Calculated properties

compound, case, theory, HOMO energy [eV], LUMO energy (may be a diffuse state) [eV], continuum solvation energy [kJ/mol], dipole moment (about the center of mass) [D]
[TiO(H₂O)₅]2+ in water, "octahedral, S = 0", ωB97M-V/SMD//B3LYP-D4 with no outer waters, -12.238, -0.121, -983.9, 10.23
monocation [Ce(OH)₃(H₂O)₄]⁺ in water solution, "pentagonal bipyramid, 2S+1 = 1", ωB97M-V/SMD//B3LYP-D4 with no outer waters, -10.694, -0.701, -423.0, 11.81